| formula | case | method | remark | core-level Sb 3d5/2 binding-energy shift (relative to Sb bonded to 3 I in gaseous SbI3) [eV] |
|---|---|---|---|---|
| silanol-terminated SiO$_2$ (α-cristobalite, (101) face) with 4.9 single ≡Si–OH sites per nm² | Sb atom (in I2Sb; bonded to 2 I, and to O of the surface) of the adsorbed product of the step O-H* + SbI3 → O-SbI2* + HI, coverage 0.61 per nm² | HSE06 ΔSCF on r2SCAN+rVV10 geometries | not checked against measurements; the product may have lower forms; less sure, as electrons probably drifted into a level that the hole pulls down | -0.31 |